Computed values

Ba2MgAu4Si3 in P-4m2, Al_Si (4-fold site), 1 in every 12 substituted
functional: r2SCAN+D3(BJ)
energy of substitution: -0.32 eV

MgFeBi2O6 in R3, Ca_Mg, 1 in every 4 substituted
functional: r2SCAN+rVV10
average DOS within approximately ±0.4 eV of the Fermi level: 0.113 states/eV per atom
spin polarisation near the Fermi level: 91.65 %
net spin magnetization integrated over the cell: 16 μB
largest atomic spin magnetic moment: 3.455 μB

PdAg5Sn2 (11-20) surface in P3m1, 7.7-Å-thick slab
functional: DFT (LDA)
calculated band gap E_g: 0.00 eV

K4InBr5 in I4/m
functional: DFT (PBEsol)
effective mass of electrons: 0.49 m_e

HgZnS2 in Pmc21, (010) surface, 13.8 Å film
functional: vdW-DF-C09
conduction band minimum below the vacuum level: 4.42 eV

MgZrCo2 (110) surface in Fm-3m, 8.6-Å-thick slab
functional: r2SCAN+rVV10
E_surf: 2.30 J/m2

Hf3Ta2C5 in C2/m, neutral V_Hf (site 1 of 2), 30 atoms/cell
functional: DFT (PBEsol)
average DOS within approximately ±0.4 eV of the Fermi level: 0.194 states/eV per atom

Mo3Cr4 (110) surface in I4/mmm, 6.3-Å-thick slab
functional: HISS
work function: 4.74 eV

Ti5Co3Al2 in P4/mmm, (110) surface, 8.1 Å film
functional: vdW-DF-C09
calculated band gap E_g: 0.00 eV

Zr3Pd2In in P4/mmm, (110) surface, 4.4 Å film
functional: hybrid DFT (HSE06)
calculated band gap E_g: 0.00 eV

Y3CoTe in P2_1/m
functional: MACE-MPA-0 (machine-learned potential)
average volume per atom: 26.1 Å3/atom

MgGaAlSe2Te2 in P1
functional: PET-OMat-S (machine-learned potential)
formation energy from the elements: -0.70 eV per atom